{"compound": "TaMoSe4", "space_group": "Pmma", "system": "sheet, 3 layers", "method": "HISS", "density of states within about 0.2 eV of the Fermi level [states/eV per atom]": 0.369}
{"compound": "hexagonal Zr5Sn3Si", "space_group": "P63/mcm", "system": "neutral v_{Sn} center, 36-atom supercell", "method": "HSE12", "density of states within about 0.4 eV of the Fermi level [states/eV per atom]": 0.462}
{"compound": "monoclinic Zr2TiRuN4(010)", "space_group": "P21/m", "system": "4.8 Å thick film", "method": "HSE06 hybrid DFT", "work function [eV]": 3.07}
{"compound": "tetragonal Nb5B2P", "space_group": "I4/mcm", "system": "Se_{P} center, 25% Se-doped", "method": "MN15-L", "density of states within about 0.4 eV of the Fermi level [states/eV per atom]": 0.299}
{"compound": "trigonal PdZn2F6", "space_group": "P-31m", "system": "neutral Xe_{i} center, 27-atom supercell", "method": "r2SCAN+SOC", "remark": "doubtful: a missing or small moment may come from starting with too little spin, or none", "density of states within about 0.4 eV of the Fermi level [states/eV per atom]": 0.148}
{"compound": "Zr2Pt2GaBi", "space_group": "I-42d", "system": "Tl substituting for Ga, 1 in 4", "method": "vdW-DF-C09", "remark": "doubtful: it includes the strain energy of another functional's geometry", "substitution energy [eV]": 1.05}
{"compound": "rhombohedral IrCo(10-11)", "space_group": "R-3m", "system": "9.1 Å thick film", "method": "HSE12", "remark": "doubtful: the cells may be in different spin or electronic states, so their differences needn't come from the stated change", "work function [eV]": 4.84}
{"compound": "hexagonal La3IrSn3Ge2(10-10)", "space_group": "P-62m", "system": "13.2 Å thick film", "method": "r2SCAN meta-GGA", "remark": "doubtful: the cells may differ in a second way, such as a distortion that only some of them made, so their differences needn't come from the stated change", "work function [eV]": 2.62}
{"compound": "hexagonal ZrNb3N4", "space_group": "P-6m2", "system": "F_{N} center (next to 6 Nb), substituted fraction x = 1/16", "method": "HSE06 hybrid DFT", "density of states within about 0.4 eV of the Fermi level [states/eV per atom]": 0.243}
{"compound": "orthorhombic SrPtZn(010)", "space_group": "Pnma", "system": "4.4 Å thick film", "method": "HSE06 hybrid DFT", "remark": "doubtful: it includes the strain energy of another functional's geometry", "surface energy [J/m2]": 0.66}
{"compound": "tetragonal CrGa3", "space_group": "P42/mnm", "system": "neutral Ga_{Cr} center, 32-atom supercell", "method": "r2SCAN+rVV10", "remark": "doubtful", "net spin moment of the cell [μB]": 0.157, "largest spin moment on one atom [μB]": 0.025}
{"compound": "BaSr", "system": "(001)-cut slab, thickness of about 10 Å, with substitution of the outermost Sr by Eu", "method": "DFT (PBEsol)", "work function [eV]": 2.42}